DFT results

1. hydroxylated α-Al2O3(0001) surface with 15.3 bridging OH groups per nm², band of the umbrella of CH3 bonded to Si (3 modes per cell) at the reacting site after the step O-H* + SiMe3Cl → O-SiMe3* + HCl, 1.4 nm² cell: HSE06-D3(BJ) (remark: such values missed their lab check in r2SCAN+rVV10; the product may have lower forms) harmonic band position averaged over modes with intensities as weights 1254 1/cm
2. clean Si(111)-2×2 with adatoms, band of the umbrella of BH3 bonded to Si (one mode per cell) at the reacting site after the step B2H6(g) → BH3* + BH3(g) (at an adatom and the nearest rest atom (bare Si and bare Si)), 1.5 nm² cell: DFT-PBEsol (remark: the product may have lower forms) ω_harm 903 1/cm
3. β-gallium(III) oxide (C2/m, #12), magnesium substituting for gallium complexed with interstitial hydrogen, charge 0, at a 6-fold site of Ga, C1 symmetry, local vibrational mode: the 2nd highest of 2, a bend or wag of H across its bond to O: PBEsol at r2SCAN's lattice harmonic vibrational wavenumber 1194 1/cm
4. hydroxylated (-111)-oriented monoclinic HfO2 surface with 2.3 × 10¹⁴ terminal and 2.3 × 10¹⁴ bridging OH per cm², band of the antisymmetric W-F stretch of F bonded to W (one mode per cell) at the reacting site after the step O-H* + WF6 → O-WF5* + HF, 1.3 nm² cell: DFT-PBEsol (remark: such values missed their lab check in r2SCAN+rVV10; the product may have lower forms) ω_harm 640 1/cm
5. bare α-quartz SiO2(0001), closed by siloxane bridges, band of the symmetric C-H stretch of CH2 bonded to C and N (mixed with the antisymmetric C-H stretch of CH3 bonded to C; the higher in wavenumber of 2 such; one mode per cell) at the reacting site after the step Hf(NEtMe)4 → Hf(NEtMe)3* + NEtMe*, 1.4 nm² cell: r2SCAN+rVV10 (remark: such values missed their lab check in r2SCAN+rVV10; the product may have lower forms) ω_harm 3113 1/cm, ν_anh (Morse estimate) 2987 1/cm, harmonic band position after H → D exchange 2264 1/cm
6. 4H-silicon carbide, vanadium substituting for silicon complexed with interstitial carbon, 4H polytype, charge -1, C3v symmetry, local vibrational mode: the only one, an asymmetric C-C-V stretch: PBEsol at r2SCAN's lattice harmonic vibrational wavenumber 1535 1/cm
7. wurtzite gallium(III) nitride (P63mc, #186), sulfur substituting for nitrogen complexed with interstitial hydrogen, charge 0, Cs symmetry, local vibrational mode: the 3rd highest of 3: PBEsol at r2SCAN's lattice harmonic vibrational wavenumber 1158 1/cm
8. β-silicon nitride (P63/m, #176), magnesium substituting for silicon complexed with a vacant nitrogen site, charge +1, Cs symmetry, local vibrational mode: the 2nd highest of 2, mostly of atoms other than the defect's Mg: PBEsol at r2SCAN's lattice (remark: may lie within the host's longitudinal optical band) harmonic vibrational wavenumber 1167 1/cm
9. Ru(0001), with a full layer of H in fcc hollows, band of the in-plane vibration of H bonded to three Ru (the lower in wavenumber of 2 such; 26 modes per cell), 1.0 nm² cell: r2SCAN+rVV10 (remark: such values missed their lab check in r2SCAN+rVV10) harmonic band position averaged over modes with intensities as weights 892 1/cm, harmonic band position after H → D exchange 631 1/cm
10. m-zirconium dioxide, interstitial hydrogen complexed with interstitial oxygen, charge -1, C1 symmetry, local vibrational mode: the highest of 3, mainly a stretch of O-H: DFT-r2SCAN harmonic vibrational wavenumber 3651 1/cm, harmonic wavenumber with deuterium substituted for the hydrogen atom of the defect 2656 1/cm, harmonic frequency ω with the defect oxygen atom labeled as ¹⁸O instead of ¹⁶O 3639 1/cm
11. InGaZnO4 (P2/m), interstitial F, Ga and Zn ordered in rows, charge -1, Cs symmetry, local vibrational mode: the 2nd highest of 3, mostly of atoms other than the defect's F: DFT-r2SCAN (remark: its lab check passed, but had no case like this) harmonic vibrational wavenumber 740 1/cm
12. gaseous IrH(CO)⁺, doublet, cation of: carbonylhydridoiridium: ωB97X-D3(BJ) vibrational wavenumber in the harmonic approximation (mode 1 out of 6, lowest first) 393 1/cm, vibrational wavenumber in the harmonic approximation (mode 2 out of 6, lowest first) 422 1/cm, vibrational wavenumber in the harmonic approximation (mode 3 out of 6, lowest first) 528 1/cm, vibrational wavenumber in the harmonic approximation (mode 4 out of 6, lowest first) 856 1/cm, vibrational wavenumber in the harmonic approximation (mode 5 out of 6, lowest first) 2275 1/cm, vibrational wavenumber in the harmonic approximation (mode 6 out of 6, lowest first) 2462 1/cm
13. gaseous HOF⁻, doublet, in loosely held pieces, anion of: hypofluorous acid: ωB97X-D3(BJ) vibrational wavenumber in the harmonic approximation (mode 1 out of 4, lowest first) 471 1/cm, vibrational wavenumber in the harmonic approximation (mode 2 out of 4, lowest first) 995 1/cm, vibrational wavenumber in the harmonic approximation (mode 3 out of 4, lowest first) 997 1/cm, vibrational wavenumber in the harmonic approximation (mode 4 out of 4, lowest first) 1718 1/cm
14. gaseous CHClBr, name: bromochloromethyl radical: ωB97X-D3(BJ) vibrational wavenumber in the harmonic approximation (mode 1 out of 6, lowest first) 248 1/cm, vibrational wavenumber in the harmonic approximation (mode 2 out of 6, lowest first) 379 1/cm, vibrational wavenumber in the harmonic approximation (mode 3 out of 6, lowest first) 692 1/cm, vibrational wavenumber in the harmonic approximation (mode 4 out of 6, lowest first) 904 1/cm, vibrational wavenumber in the harmonic approximation (mode 5 out of 6, lowest first) 1231 1/cm, vibrational wavenumber in the harmonic approximation (mode 6 out of 6, lowest first) 3256 1/cm
15. rhombohedral perovskite LAO, nitrogen substituting for oxygen complexed with a vacant lanthanum site, charge +2, C1 symmetry, local vibrational mode: the 2nd highest of 3 found about its light atoms, an asymmetric O-N-O stretch: HSE06 at r2SCAN's lattice (remark: its lab check passed, but had no case like this; the structure may be metastable in r2SCAN; further local modes may be missing) harmonic vibrational wavenumber 1239 1/cm
16. zinc-blende SiGe, interstitial carbon, an ordered alloy, charge +1, C2v symmetry, local vibrational mode: the highest of 4: HSE06 at r2SCAN's lattice harmonic wavenumber for a supercell of 64 lattice sites with single-k-point sampling 895 1/cm
17. C-type yttria, aluminum substituting for yttrium complexed with silicon substituting for yttrium, charge -1, C1 symmetry, further mode above the host's phonon bands: the only one, largest on an O with 3 Y as neighbours: DFT-r2SCAN (remark: the structure may be metastable in r2SCAN) harmonic vibrational wavenumber 656 1/cm
18. GaAs(110), with one OH on each top Ga and one H on each top As, band of the Ga-O stretch of OH bonded to Ga (mixed with the motion of the slab's own bonds; 6 modes per cell), 1.4 nm² cell: DFT-PBEsol harmonic band position averaged over modes with intensities as weights 615 1/cm
19. gaseous IrFCl⁻, triplet, anion of: chlorofluoroiridium: ωB97X-D3(BJ) vibrational wavenumber in the harmonic approximation (mode 1 out of 4, lowest first) 128 1/cm, vibrational wavenumber in the harmonic approximation (mode 2 out of 4, lowest first) 129 1/cm, vibrational wavenumber in the harmonic approximation (mode 3 out of 4, lowest first) 344 1/cm, vibrational wavenumber in the harmonic approximation (mode 4 out of 4, lowest first) 529 1/cm
20. hydroxylated MgO(111), with 13.1 bridging OH per nm², band of the Si-O stretch of O bonded to three Mg and Si (one mode per cell) at the reacting site after the step O-H* + SiMe3(NMe2) → O-SiMe3* + HNMe2, 0.9 nm² cell: r2SCAN+rVV10 (remark: such values missed their lab check in r2SCAN+rVV10; the product may have lower forms) ω_harm 972 1/cm, harmonic band position after H → D exchange 945 1/cm
21. clean AlAs(110), gain peak (mostly the antisymmetric C-H stretch of CH3 bonded to C; the 2nd highest in wavenumber of 3 such) in the infrared difference spectrum (after less before, reacting groups only, field normal to the surface, 20 cm-1 line width) of the step AsH2C(CH3)3(g) → AsHC(CH3)3* + H* (at two bonded surface atoms (bare Al and bare As)), 1.4 nm² cell: r2SCAN+rVV10 (remark: the product may have lower forms) ω_harm 3061 1/cm
22. gaseous ZrCl2Br⁺, singlet, cation of: bromodichlorozirconium: ωB97X-D3(BJ) vibrational wavenumber in the harmonic approximation (mode 1 out of 6, lowest first) 79 1/cm, vibrational wavenumber in the harmonic approximation (mode 2 out of 6, lowest first) 94 1/cm, vibrational wavenumber in the harmonic approximation (mode 3 out of 6, lowest first) 109 1/cm, vibrational wavenumber in the harmonic approximation (mode 4 out of 6, lowest first) 351 1/cm, vibrational wavenumber in the harmonic approximation (mode 5 out of 6, lowest first) 473 1/cm, vibrational wavenumber in the harmonic approximation (mode 6 out of 6, lowest first) 491 1/cm